{"compound": "Ba3Au4Si4", "space_group": "C2/m", "method": "DFT (r2SCAN)", "DOS(E_F) (with SOC) [per eV per atom]": 0.49}
{"compound": "rhombohedral Au3Y2Ca2", "space_group": "R-3m", "method": "DFT (r2SCAN)", "DOS(E_F) (with SOC) [per eV per atom]": 0.67}
{"compound": "orthorhombic Pt3PdTh4", "space_group": "Pmm2", "method": "DFT (r2SCAN)", "DOS(E_F) (with SOC) [per eV per atom]": 0.59}
{"compound": "tetragonal Al4ZnAu3Y2", "space_group": "P-4m2", "method": "DFT (r2SCAN)", "DOS(E_F) (with SOC) [per eV per atom]": 0.37}
{"compound": "monoclinic CrTeSe4", "space_group": "C2/m", "method": "r2SCAN+rVV10", "DOS(E_F) (with SOC) [per eV per atom]": 0.17}
{"compound": "ReGa4", "space_group": "Im-3m", "method": "DFT (r2SCAN)", "DOS(E_F) (with SOC) [per eV per atom]": 0.37}
{"compound": "tetragonal RaMn2Cm2O7", "space_group": "I4/mmm", "method": "r2SCAN+U", "DOS(E_F) (with SOC) [per eV per atom]": 0.08}
{"compound": "BaPtGeSi2", "space_group": "I4mm", "method": "DFT (r2SCAN)", "DOS(E_F) (with SOC) [per eV per atom]": 0.31}
{"compound": "La4Co2Sn", "space_group": "Cc", "method": "DFT (r2SCAN)", "DOS(E_F) (with SOC) [per eV per atom]": 0.55}
{"compound": "rhombohedral AlIr2Sc4", "space_group": "R-3m", "method": "DFT (r2SCAN)", "DOS(E_F) (with SOC) [per eV per atom]": 0.52, "atomization energy per atom with SOC [eV per atom]": 5.46}
{"compound": "hexagonal Au5Eu", "space_group": "P6/mmm", "method": "DFT (r2SCAN)", "DOS(E_F) (with SOC) [per eV per atom]": 0.57}
{"compound": "Tl5PaTe4", "space_group": "C2/m", "method": "r2SCAN+rVV10", "DOS(E_F) (with SOC) [per eV per atom]": 0.13}
{"compound": "Cs2LiNiI6", "space_group": "P-3m1", "method": "r2SCAN+U+rVV10", "DOS(E_F) (with SOC) [per eV per atom]": 0.62}
{"compound": "monoclinic Th2YCs3Te6", "space_group": "C2/m", "method": "r2SCAN+rVV10", "DOS(E_F) (with SOC) [per eV per atom]": 0.52}
{"compound": "rhombohedral Pt9LaCa2", "space_group": "R-3m", "method": "DFT (r2SCAN)", "DOS(E_F) (with SOC) [per eV per atom]": 0.59, "atomization energy per atom with SOC [eV per atom]": 5.43}
{"compound": "monoclinic PtGeAs", "space_group": "P21/c", "method": "DFT (r2SCAN)", "DOS(E_F) (with SOC) [per eV per atom]": 0.003}
{"compound": "HfZr2Sn", "space_group": "P4/mmm", "method": "DFT (r2SCAN)", "DOS(E_F) (with SOC) [per eV per atom]": 0.88}
{"compound": "orthorhombic SnAu3La", "space_group": "Cmcm", "method": "DFT (r2SCAN)", "DOS(E_F) (with SOC) [per eV per atom]": 0.43}
{"compound": "monoclinic Os2La2Ge2C", "space_group": "C2/m", "method": "DFT (r2SCAN)", "DOS(E_F) (with SOC) [per eV per atom]": 0.46}
{"compound": "cubic AmPdRa2O6", "space_group": "Fm-3m", "method": "DFT (r2SCAN)", "DOS(E_F) (with SOC) [per eV per atom]": 0.27}
{"compound": "Hf4AuPN2", "space_group": "P-6m2", "method": "DFT (r2SCAN)", "DOS(E_F) (with SOC) [per eV per atom]": 0.26}
{"compound": "orthorhombic RhTaTi", "space_group": "Cmcm", "method": "DFT (r2SCAN)", "DOS(E_F) (with SOC) [per eV per atom]": 0.84, "atomization energy per atom with SOC [eV per atom]": 6.32}
{"compound": "tetragonal Mn4Ta3Ti", "space_group": "P4/mmm", "method": "DFT (r2SCAN)", "DOS(E_F) (with SOC) [per eV per atom]": 0.54, "atomization energy per atom with SOC [eV per atom]": 5.14}
{"compound": "hexagonal Ta2Hf", "space_group": "P63/mmc", "method": "DFT (r2SCAN)", "DOS(E_F) (with SOC) [per eV per atom]": 1.59, "atomization energy per atom with SOC [eV per atom]": 6.95}
{"compound": "NiSn4", "space_group": "P4/mmm", "method": "DFT (r2SCAN)", "DOS(E_F) (with SOC) [per eV per atom]": 0.42}
{"compound": "Ag4Au7Ge", "space_group": "P-1", "method": "DFT (r2SCAN)", "DOS(E_F) (with SOC) [per eV per atom]": 0.29}
{"compound": "monoclinic Sn5Te6", "space_group": "C2/m", "method": "r2SCAN+rVV10", "DOS(E_F) (with SOC) [per eV per atom]": 0.43}
{"compound": "orthorhombic IrY4Se3", "space_group": "Cmmm", "method": "DFT (r2SCAN)", "DOS(E_F) (with SOC) [per eV per atom]": 0.54}
{"compound": "monoclinic ZrPu2Cs3Se6", "space_group": "C2/m", "method": "r2SCAN+rVV10", "DOS(E_F) (with SOC) [per eV per atom]": 0.48}
{"compound": "monoclinic Au3Mg9Ca", "space_group": "C2/m", "method": "DFT (r2SCAN)", "DOS(E_F) (with SOC) [per eV per atom]": 0.42}
{"compound": "Y4SnSeS2", "space_group": "P2/m", "method": "DFT (r2SCAN)", "DOS(E_F) (with SOC) [per eV per atom]": 0.34}
{"compound": "monoclinic OsHgO4", "space_group": "C2/c", "method": "r2SCAN+rVV10", "DOS(E_F) (with SOC) [per eV per atom]": 0.38}